Calculated properties

- argutite (germanium oxide), Zn at the Ge position (Zn<sub>Ge</sub>), charge +1, spin 3/2, about C2h symmetry, nucleus: Ge with 6 O at 1.82 to 1.93 Å, 1.93 Å from the atom with the most spin, mean of 2 alike: hybrid DFT (HSE06) (remark: the isotropic part lacks core polarization) germanium-73 hyperfine tensor eigenvalue closest to zero 4.70 MHz, intermediate-magnitude principal value of the ⁷³Ge hyperfine tensor 4.91 MHz, ⁷³Ge principal hyperfine coupling constant (largest in magnitude) 5.06 MHz
- germanium-I, N–vacancy pair (N<sub>Ge</sub>–V<sub>Ge</sub>), at the measured lattice, charge -2, spin 1/2, about Cs symmetry, nucleus: Ge with 4 Ge at 2.45 to 2.47 Å, 4.28 Å from the atom with the most spin, mean of 2 alike: hybrid DFT (HSE06) (remark: probably depends on the cell's size; sensitive to the k-mesh; the isotropic part lacks core polarization) germanium-73 hyperfine tensor eigenvalue closest to zero -4.21 MHz, intermediate-magnitude principal value of the ⁷³Ge hyperfine tensor -4.33 MHz, ⁷³Ge principal hyperfine coupling constant (largest in magnitude) -8.03 MHz